O dangling bond (backed by two Hf) with F in place of the O near the interface of amorphous HfO2 on monolayer WSe2, in the amorphous HfO2, 1.0 Å away from interface 2 / HISS (remark: one site in one model; not checked against measurements) / passivation reaction energy (negative if exothermic) exchanging atoms with F2 molecules and O2 molecules (Fermi level at mid-gap of monolayer WSe2) -1.62 eV